First-principles data

Calculations on the gas-phase dissociative electron attachment e⁻ + MoO2MeCl → MoO2Me + Cl⁻ with B2GP-PLYP-D3(BJ)//ωB97X-D3(BJ) (remark: not checked against measurements) yield a thermochemical threshold energy at 0 K of 1.14 eV.
With CCSD(T)//ωB97X-D3(BJ), we obtain for the gas-phase ion-pair formation e⁻ + SbCl2(OMe) → SbCl(OMe)⁺ + Cl⁻ + e⁻ (remark: not checked against measurements) a thermochemical threshold energy at 0 K of 7.60 eV.